When InAlTe2 [I4/mcm] is calculated with HSE06, the computed minimum vertical gap between the valence and conduction bands is 0.38 eV and the computed band gap with SOC is 0.27 eV.
We ran r2SCAN+D4 on trigonal lanthanum dibromide [P3̄m1, #164] and found that its mass density is 4.92 g/cc, its ΔE vs. competing phases is 105 meV/atom and its DOS(EF) is 0.71 per eV per atom.
When the (001) surface of Ca2MgRh2 [Immm] is calculated with PET-MAD, on structures that it relaxed and DFT didn't (remark: on (001), next to Ca and Rh), the MLIP activation barrier Ea for H₂ dissociation from the gas phase at MLIP-optimized geometries is 0.11 eV, the H₂ dissociation TS energy from a machine-learning potential on structures it optimized is 0.11 eV and the H₂ dissociation final-state energy EFS (adjacent fragments, ML potential energies and geometries) is -1.13 eV.
We ran r2SCAN+D4 on trigonal LiSb₄Te₄ [P3̄m1, #164] and found that its magnetic moment per atom is 0.00 μB/atom.
When tetragonal Mn₅Ga₂Al intermetallic [I4/mmm, #139] is calculated with r2SCAN, the magnetic moment per atom is 0.00 μB/atom.
We ran r2SCAN on orthorhombic lutetium silver selenide (LuAgSe₂) [Pnma, #62] and found that its B0 is 56 GPa.
When tetragonal Pd₂Pt₂Cu₅Au₁₁ intermetallic [P4/mmm, #123] is calculated with r2SCAN, the V/N is 15.5 A^3/atom.
We ran HSE06 on La2W3O12 [C2/c] and found that its computed minimum vertical gap between the valence and conduction bands is 5.43 eV and its computed band gap with SOC is 5.33 eV.
When monoclinic RbZr₅ON₅ [P2₁/m, #11] is calculated with r2SCAN, the mass density is 6.53 g/cc, the ΔE vs. competing phases is 56 meV/atom, the energy of cohesion is 6.60 eV/atom and the DOS(EF) is 0.07 per eV per atom.
When orthorhombic barium calcium hafnium oxide (BaCaHfO₄) [Pnma, #62] is calculated with a calculation of effective masses (r2SCAN on HSE06's structure, without spin-orbit coupling), the splitting between the top two valence bands at the VBM is 0.02 eV.
When rhombohedral lutetium scandium oxide (LuScO₂) [R3̄m, #166] (compare: mixture) is calculated with RPBE against the same mixture relaxed again, the RPBE reaction energy for formation from the competing phases is 62 meV/atom.
We ran r2SCAN on the (210) surface of Cs2CrO4 [Pnma] (no spin) and found that its surface formation energy is 0.25 J/m^2.